DFT results

- AuPd2Se3 (P-3m1): HSE density of states within about 0.4 eV of the Fermi level 0.237 states/eV per atom
- WNb6C2N5 (P1), neutral nitrogen on the carbon site (next to 6 Nb), 28 atoms/cell: HSE density of states within about 0.4 eV of the Fermi level 0.198 states/eV per atom
- Ge8Si5C3 (Cm), neutral carbon monovacancy (site 1 of 3), 48 atoms/cell: HSE density of states within about 0.4 eV of the Fermi level 0.132 states/eV per atom
- AuPd3Fe (C2/c), neutral palladium monovacancy (next to 3 Au, 2 Fe and 7 Pd), 30 atoms/cell: r²SCAN density of states within about 0.4 eV of the Fermi level 0.628 states/eV per atom, spin polarisation near the Fermi level -48.38 %, net spin moment of the cell 24.27 μB, largest spin moment on one atom 3.561 μB
- Ga3Ag3Ca (P2_1/m): vdW-DF-C09 density of states within about 0.4 eV of the Fermi level 0.362 states/eV per atom
- La3PdCu3 (Imm2), neutral Cu-on-La antisite (12-fold site), 35-atom cell: r2SCAN+D3(BJ)-ATM density of states within about 0.4 eV of the Fermi level 0.748 states/eV per atom
- Ir6Pt4NiPd (P-1): MS0 density of states within about 0.4 eV of the Fermi level 1.186 states/eV per atom
- GaCoIrV (F-43m), neutral gallium monovacancy, 32 atoms/cell: r²SCAN density of states within about 0.4 eV of the Fermi level 0.444 states/eV per atom, spin polarisation near the Fermi level 69.21 %, net spin moment of the cell 13.04 μB, largest spin moment on one atom 1.554 μB
- Hf2Si (I4/mcm), Pb substituting for Hf, 1 in 16: r²SCAN density of states within about 0.4 eV of the Fermi level 0.428 states/eV per atom
- IrCo2Ag (R-3m): DFT-LDA density of states within about 0.4 eV of the Fermi level 1.008 states/eV per atom, spin polarisation near the Fermi level -37.24 %, largest spin moment on one atom 1.674 μB
- Sn2Mg (R32), manganese substituting for magnesium, 1 out of 8: r²SCAN (remark: doubtful) density of states within about 0.4 eV of the Fermi level 0.423 states/eV per atom
- 1T-platinum diselenide (P-3m1), silicon substituting for selenium, 1 out of 18: r²SCAN density of states within about 0.4 eV of the Fermi level 0.181 states/eV per atom
- Ti4CoRh (P4/mmm): DFT-LDA density of states within about 0.4 eV of the Fermi level 0.880 states/eV per atom
- CoTa2 (I4/mcm), titanium substituting for tantalum, 1 out of 16: HSE density of states within about 0.4 eV of the Fermi level 0.648 states/eV per atom
- VMn2B4 (P1): GGA-PBEsol density of states within about 0.4 eV of the Fermi level 0.598 states/eV per atom, spin polarisation near the Fermi level 11.21 %, largest spin moment on one atom 1.554 μB, energy of mixing from Mn3B4 and V3B4 in the Immm structure 7.106 meV/atom
- Ni4Ir3 (I4/mmm): HSE density of states within about 0.4 eV of the Fermi level 0.782 states/eV per atom